Computed values

aqueous-phase Si–O bond scission in the SiO2 model cluster SiF3-OSiH3 by H2O with the assistance of F⁻, with 3 extra explicit water molecules and 1 M etchant, via an associative route; DLPNO-CCSD(T)/CBS//B3LYP-D4 plus ωB97M-V/SMD solvation (remark: this method missed its lab check; in ωB97M-V/SMD it lies below a neighboring minimum, so is no barrier from that side); G(TS3, 2 H transfers) − ΣG(isolated reactants) at 25 °C: 19.6 kJ/mol; relative Gibbs free energy of TS5 (3 H transfers, 25 °C, separated reactants = 0): 36.2 kJ/mol
a-InGaZnO4 cooled at a rate of 3 × 10¹² K/s, O atom (bonded to 1 Ga and 3 Zn; 3.09 Å from the defect) at an O vacancy holding one H (charge +1; as H on metal; the missing O was bonded to 2 In, 1 Ga and 1 Zn; nearest metals Ga at 1.6 Å, Zn at 2.0 Å, In at 2.2 Å, In at 2.6 Å and Zn at 3.3 Å); r²SCAN (remark: not checked against measurements; a learned potential made the glass; without the cell's charged background, about 0.2 eV higher per unit of positive charge; with the core hole its sign may differ); initial-state ΔBE(O 1s) vs. the O mean in the defect-free film: 0.35 eV; O 1s BE shift (initial state only, same atom, defective minus pristine): 0.16 eV
4H polytype of SiC (P6₃mc) in which arsenic occupies 0.781% of the carbon sites (3.8×10²⁰ dopants per cm³), periodically repeated neutral dopants, h site coordinated by 4 Si, r2SCAN lattice constants of the pristine host, site symmetry 3m, no SOC; r²SCAN (remark: not checked against measurements; another form is close in energy, and other methods may prefer it); shift with doping of the lowest-lying state of the split conduction band minimum (CBM): -0.166 eV; spectral weight (split conduction band edge, lowest level): 26 %; ΔE of the second-lowest split CBM level (doped minus undoped): -0.006 eV; spectral weight of the first excited sublevel of the split conduction band minimum (CBM): 71 %
pair of neutral H and Mo atoms in vacuum, lowest-energy state found, zero impact parameter, as a function of c.m. collision energy; scalar-relativistic MP2 (remark: not checked against measurements); closest-approach distance at 1 eV: 1.201 Å; closest-approach distance at 3 eV: 1.112 Å; closest-approach distance at 10 eV: 0.941 Å; closest-approach distance at 30 eV: 0.739 Å; closest-approach distance at 100 eV: 0.519 Å; closest-approach distance at 300 eV: 0.3382 Å
reaction Ru(tmm)(CO)3* → Ru(tmm)(CO)2* + CO* on Ru(10-11), tmm: trimethylenemethane; harmonic transition-state theory on rev-vdW-DF2 (remark: this method missed its lab check on barriers; the saddle is mainly another motion than the bond's breaking); log10 kf(200 °C) in s⁻¹: 10.9; log10 kf(300 °C) in s⁻¹: 11.2; log10 kf(400 °C) in s⁻¹: 11.5; log10 of the backward rate constant in site⁻¹ s⁻¹ at 300 °C and unit coverages: 2.7; log₁₀ of the surface reaction probability per collision from the gas phase at 300 °C: 0.0
cyclo[CH(SiI)CHCHCHCH](ads) → Cp(ads) + SiI(ads) on the mixed Ru/Si-terminated (110) surface of CsCl-structured RuSi; harmonic transition-state theory on RPBE//rev-vdW-DF2; log10 kf(200 °C) in s⁻¹: 5.5; log10 kf(300 °C) in s⁻¹: 6.8; log10 kf(400 °C) in s⁻¹: 7.8; log10 of the backward rate constant in site⁻¹ s⁻¹ at 300 °C and unit coverages: 9.5
Ge(110) with adsorbed H covering the rest of the surface, gain peak (mostly the Ge-H stretch of GeH bonded to three Ge; the lower in wavenumber of 2 such) in the infrared difference spectrum (after less before, reacting groups only, field normal to the surface, 20 cm-1 line width) of the step H2S(g) → SH* + H* (at two bonded surface atoms (bare Ge and bare Ge)), cell area 1.4 nm²; r²SCAN+rVV10 (remark: not checked against measurements; this method's intensities are noisy on Si and Ge, and weak ones by twofold or more; the product may have lower forms); IR band strength gained per cell, quoted for a single line with the same peak height: 11 km/mol
Al(C2H5)F(ads) → Al(C2H5)(ads) + F(ads) on Al-terminated Al3Ta(110); r²SCAN+rVV10//rev-vdW-DF2 (remark: the same calculation in rev-vdW-DF2 missed its lab check; the top lies below the separated reactants or products); activation energy from the adsorbed reactant: 0.67 eV
amorphous Ga-Zn-O with Ga:Zn = 5:1, Ga atom (with a share of the trapped electrons; neighbours O at 1.90, 1.98 and 1.98 Å; nearest metal Ga at 2.58 Å; 1.62 Å from the defect) at an O vacancy (charge 0; the missing O was bonded to 2 Ga and 1 Zn; nearest metals Ga at 1.6 Å, Ga at 1.8 Å, Zn at 2.5 Å, Ga at 3.0 Å and Ga at 3.3 Å); LAK on r²SCAN geometries (remark: such values missed their lab check; a learned potential made the glass); C_Q(⁷¹Ga): 32.7 MHz; ηQ: 0.44
adsorbate-free Mo (110) facet, O atom (bonded to C and Hf) of intact adsorbed Hf(OMe)4, surface coverage 0.89 nm⁻²; r²SCAN ΔSCF on r²SCAN+rVV10 geometries (remark: not checked against measurements); initial-state part of the O 1s shift (relative to O bonded to C and Hf in gaseous Hf(OMe)4, after adding the adsorbate-free surface's work function): 1.23 eV
a vacancy of S beside a vacancy of S in the same plane in free-standing monolayer 1T-HfS2; rev-vdW-DF2 (remark: a shallow level, mostly set by the cell's size; depends on the cell's size; such values missed their lab check); E(+/2+) - E_VBM: 0.63 eV; E_CBM - E(+/2+): 0.59 eV; (+2/+1) charge transition level relative to the vacuum level: -5.88 eV; E(0/+) - E_VBM: 0.98 eV; E_CBM - E(0/+): 0.24 eV; (+1/0) charge transition level relative to the vacuum level: -5.53 eV
zinc-blende AlSb, Sb vacancy, net charge +3 per defect, number density 1 x 10^20/cm^3, scattering by free charge carriers excluded; HSE06 (partly with r²SCAN force constants) + T-matrix and Boltzmann transport (remark: the same calculation in r2SCAN missed its lab check on dopants that give free carriers; the defect's scattering is probably a little low; a lower structure may have been missed; this charge state may not be the stable one); mode-averaged phonon-defect scattering rate at ν = 0.5 THz: 0.63 ns⁻¹; mode-averaged phonon-defect scattering rate at ν = 1 THz: 12 ns⁻¹; mode-averaged phonon-defect scattering rate at ν = 1.5 THz: 110 ns⁻¹; mode-averaged phonon-defect scattering rate at ν = 2 THz: 130 ns⁻¹; mode-averaged phonon-defect scattering rate at ν = 3 THz: 110 ns⁻¹
gas-phase dissociative ionization e⁻ + PhCOOH → C7H5O (SMILES O=[C]c1ccccc1) + OH⁺ + 2 e⁻, parent molecule: benzoic acid; CCSD(T)//ωB97X-D3(BJ); thermochemical reaction threshold ΔE(0 K): 17.57 eV
alpha-Si3N4, yttrium on the silicon site, substitutional on Wyckoff letter c (multiplicity 6), nitrogen coordination number 4, mean neighbour distance 1.74 Å; r²SCAN (remark: the spin is unsure); unpaired electron count at charge +2: 1; unpaired electron count at charge 0: 1; unpaired electron count at charge -1: 0.0; Y local moment for q = +2 (PAW sphere): 0.01 μB; Y local moment for q = 0 (PAW sphere): 0.00 μB
dried amorphous SiO2, with strained, exposed Si and 1.4 free OH per nm², surface O atom (bonded to Si, and to Si of the adsorbate; 0.9 Å below the adsorbate-free surface's top heavy atom) beside reacted SiH(NMe2)3 (split into C4H13N2Si (on O) and C2H6N (on Si)), coverage 0.69 per nm²; r²SCAN on r²SCAN+rVV10 geometries (remark: one small patch, and a learned potential made the glass; the surface is metastable, as it has a lower form; other products may be lower); ground-state partial charge on O from Bader analysis: -1.62 e; q_Bader(O) with the core hole (hole charge included): -0.92 e
amorphous In-Zn oxide (In:Zn = 1:5), O atom (bonded to 1 In and 3 Zn at 1.94 to 2.12 Å), defect-free, quenched sample 2; r²SCAN (remark: such values missed their lab check; a learned potential made the glass); NQCC C_Q for ¹⁷O: 1.91 MHz; ηQ: 0.36
asymmetric (-7 -1 2)/(-5 3 2) GB (θ = 61°) in RhSi with the MnP structure; r²SCAN (remark: not checked against measurements; a lower structure may exist); grain boundary formation energy: 1.23 J m-2
gaseous HfCl3(NCO), name: trichloro(isocyanato)hafnium; ωB97M-V//ωB97X-D3(BJ); energy of the optimised cation relative to the vertically ionised molecule: -0.40 eV; E(anion, optimized) − E(anion, neutral geometry): -0.65 eV
gas-phase insertion reaction of SiH2 with ScBr3 giving Sc(SiH2Br)Br2; ωB97X-D3(BJ); length of the first reactant's scandium–bromine bond undergoing reaction: 2.41 Å; Mayer's bond order for the reacting scandium-bromine bond in the first-listed reactant: 1.12; Hirshfeld charge q_Sc in reactant 1: 0.59 e
the gas-phase dissociative ionization e⁻ + HfCl(OMe)2 → Hf(OMe)2⁺ + Cl + 2 e⁻; r²SCAN-D4//ωB97X-D3(BJ) (remark: not checked against measurements); thermochemical reaction threshold ΔE(0 K): 11.36 eV
layered hexagonal GaN doped with 8.33 cat% B, held flat, -1% biaxial strain relative to the wurtzite phase's (0001) plane, one Ga44B4N48 SQS cell; HSE06 on r²SCAN+rVV10 geometries (remark: not checked against measurements); valence band offset (this phase's VBM minus the wurtzite film's, aligned on the anions): -0.21 eV; conduction band offset (this phase's CBM minus the wurtzite film's, aligned on the anions): -0.13 eV
the gas-phase dissociative electron attachment e⁻ + Ru(CO)4(CNMe) → Ru(CO)4 + CNMe⁻ (as loosely held pieces), CNMe: methyl isocyanide; r²SCAN-D4//ωB97X-D3(BJ) (remark: not checked against measurements); thermochemical reaction threshold ΔE(0 K): 1.84 eV
Cl-substituted bixbyite In2O3(111) (initially bare, 6.8 O nm⁻² replaced, 2 Cl for each), 1.78 nm² surface cell; r²SCAN+rVV10 (remark: a rebuilt layer, which a real surface needn't reach); broken back-bond count per simulation cell: 5
gaseous Al(CF3)⁻, doublet, anion of: (trifluoromethyl)aluminium; ωB97X-D3(BJ); Al partial atomic charge (Hirshfeld): -0.47 e; Hirshfeld charge on the CF₃ group: -0.53 e; integrated spin density on the Al atom (Hirshfeld partitioning): 0.89; Hirshfeld spin density on the CF3 group: 0.11
monoclinic (P21/c) ZrO2 with Sm on 18.8% of the cation sites and compensating vacancies on 4.69% of the O sites, stress-free, one quasi-random Zr26Sm6O61 cell; r²SCAN; tr(ε^S)/3 (static, relative): 20.0; lowest principal low-frequency permittivity at constant strain, electronic plus ionic: 17.5; second-largest principal static permittivity at constant strain: 20.7; largest principal static relative permittivity ε^S: 21.8
dissociation of LaCl3(AsH3)⁻ into LaCl2(AsH3)⁻ and Cl in the gas phase; ωB97M-V//ωB97X-D3(BJ) (remark: not checked against measurements; a ground state's spin is unsure); ΔE_diss(0 K): 5.63 eV
H-covered Cu(100) at a coverage of 15.8 H atoms/nm², starting from the clean surface, removal of one surface atom as CuH(g), 1.01 nm² surface cell; r²SCAN+rVV10 (remark: not checked against measurements; a rebuilt layer, which a real surface needn't reach; an upper bound); removal energy at the easiest site found, with any ligands taken from the surface: 3.49 eV
non-crystalline HfO2 with 6.7 surface OH groups per square nanometer, reaction OH* + HCOOH → O2CH* + H2O, 1.19 nm² periodic slab, gas held at 10 Pa; transition-state theory on r²SCAN+rVV10 (remark: this method missed its lab check on sticking probabilities; an upper limit; no saddle was found; one patch of a glass that a learned potential made); log10 of the reactive uptake coefficient at 250 °C: 0.0
freestanding Hf0.5Zr0.5O2 membrane with (001) faces and 6 cation layers, derived from the polar oIII polymorph (Pca2_1), polar axis c, Hf and Zr in alternate planes, with 1 × (O replaced by N on the positive face and H⁺ added on the negative face) per 26 Å² cell; one-shot HSE06 on r²SCAN+rVV10 orbitals and geometries (remark: not checked against measurements; sensitive to the arrangement of H; the k-mesh can miss a band edge); ionisation energy of the positively polarised face: 8.16 eV; ionization energy of the negative polar surface: 6.63 eV; electron affinity (EA) on the face with positive polarisation charge: 3.46 eV; χ (P⁻ surface): 1.92 eV; calculated band gap Eg (counting any surface states): 4.71 eV
amorphous Si2N2O with 1.7 NH2, 3.4 OH and 3.4 NH per nm², reaction N-H* + B2H6 → N-B2H5* + H2, 1.18 nm² cell; rev-vdW-DF2//r²SCAN+rVV10 (remark: r2SCAN+rVV10 missed its lab check on barriers; a lower path may exist; its edge-sharing tetrahedra may be unusually reactive; one patch of a glass that a learned potential made; other bonds change too; the slab has a lower form); barrier height measured from the adsorbed state: 1.27 eV; apparent barrier (transition state vs. separated reactants): 0.92 eV; maximum activation energy from any minimum along the reaction path: 1.37 eV
gaseous Ru(NH3)⁻, in loosely held pieces, anion of: ammineruthenium; ωB97M-V//ωB97X-D3(BJ); ground-state spin multiplicity (2S + 1): 4
wurtzite GaN (P6_3mc, no. 186), nickel on the gallium site, charge 0, spin 3/2, about C3v symmetry, nucleus: Ga with 4 N at 1.95 Å, 5.18 Å from the atom with the most spin; HSE (remark: the isotropic part lacks core polarization); isotropic hf interaction constant a of ⁶⁹Ga: -1.62 MHz; ⁶⁹Ga anisotropic hyperfine parameter b (A∥ = a + 2b): 0.04 MHz